formula  case  functional  remark  result
H2O2 adsorbed on fluorinated monoclinic HfO2(001), with 7.6 bridging F per nm²  coverage 0.95 per nm², intact  r²SCAN+rVV10  one of several forms of this termination; the surface is metastable, as it has a lower form  shortest bond from adsorbate O to surface Hf 2.35 Å; shortest hydrogen bond (O-H···O, from the adsorbate's H to the acceptor) 1.75 Å; largest change in O-H bond length on adsorption 0.035 Å; largest change in O-O bond length on adsorption 0.003 Å
a free-standing (011) film of 8 cation layers cut from monoclinic (P21/c) Hf0.5Zr0.5O2  Hf and Zr in alternate planes, at +1.5% biaxial strain, bare  r²SCAN+rVV10  not checked against measurements  mean bond length of O bound to 2 cations (at the face with the lower vacuum level) 1.98 Å; mean Bader charge of O bound to 2 cations (at the face with the lower vacuum level) -1.21 e; mean bond length of O bound to 3 cations (at the face with the lower vacuum level) 2.13 Å; mean Bader charge of O bound to 3 cations (at the face with the lower vacuum level) -1.33 e
(Sc_Al)₂ complex at the 180° domain wall lying in the (112̄0) plane of wurtzite AlN  the armchair inversion boundary, charge 0, defect at (0.333, 0.667, 0) and (-0.667, -0.333, 0) of the non-polar parent's cell, one defect per 107 Å² of wall, wall moving held flat  LDA on r²SCAN+rVV10 geometries  not checked against measurements  highest overall climb for the wall to pass the defect (easier direction) 2.055 eV; highest overall climb for the wall to pass the defect (harder direction) 2.056 eV; barrier for the same area of wall without the defect 1.946 eV
interstitial H in amorphous In-Ga-Zn-O with an In:Ga:Zn atomic ratio of 1:4:1  174-atom sample no. 1, Fermi level at the conduction band minimum, against ½H2  DFT-r2SCAN  a learned potential made the glass; the activation energy is too high, to judge by measurements  lowest formation energy plus long-range migration barrier (charge +1) 0.48 eV